Compound; System; Method; Remark; Result
CH3CH2C(O)CHCCHCHCH* + O* → CH3CHC(O)CHCCHCHCH* + OH* step on the (0001) surface of Ru; -; r2SCAN+rVV10//rev-vdW-DF2; "the same calculation in rev-vdW-DF2 missed its lab check; the barrier may be too low, as DFT didn't follow the whole path"; activation barrier with respect to the separately adsorbed reactants 1.27 eV
N_O defect in amorphous InGaZnO4 with a low mass density of 4.75 g cm⁻³; on a threefold O site with In neighbors at 2.11, 2.14 and 2.26 Å in the pristine host, Fermi energy at the conduction band edge, with respect to ½N2 and ½O2; HSE06; "a learned potential made the glass; not checked against measurements, and a related check on crystals missed; a single hole may be bound too weakly; one site in one model"; energy of formation for charge state 0 4.51 eV